Calculated properties

Q: What does revPBE give for Al2GaInO6 (Cm) ((100) plane strained biaxially by +4.5%) (remark: doubtful)?
A: The harmonic average of the effective mass of holes over crystal directions is 3.051 mₑ.

Q: What does rVV10 give for hexagonal GST-147 (P-3m1) (+2.4% (0001) biaxial strain, out-of-plane dimension fixed)?
A: The nearest-neighbor distance averaged over all atoms is 3.110 angstrom, the shortest center-to-vertex distance in the Ge coordination polyhedron is 3.104 angstrom and the maximum distance from Ge to its first-shell neighbors is 3.104 angstrom.

Q: What does PBEsol+SOC give for LaN (P63mc) (on the lattice of AcN)?
A: The calculated bandgap is 1.11 eV.

Q: What does r²SCAN give for GeSi11 (R3) (remark: without LO-TO splitting)?
A: The highest-frequency Γ mode without LO–TO splitting is 509 1/cm.

Task: estimate the PET-OMat-S (machine-learned potential) result for ordered Hf0.5Zr0.5 (Pm-3m).
Answer: structural energy difference relative to the P-6m2 form 144.3 meV atom⁻¹

Q: What does GGA-PBE give for ordered AlAs0.5Sb0.5 (R3m)?
A: The lowest ω_opt(Γ) (< 0 if imaginary) is 60.10 1/cm.

Task: estimate the r²SCAN result for TiAg2Cs2S4 (P4_2/mcm).
Answer: calculated smallest valence-to-conduction band gap at the same k-point 2.080 eV

Q: What does CHGNet 0.3.0 (machine-learned potential) give for Zn5SSe2Te2 (Imm2) (-1.6% strain applied along the [100] axis)?
A: The E_strained − E_unstrained is 0.651 meV atom⁻¹ and the uniaxial stress σ (positive in tension) is -0.479 GPa.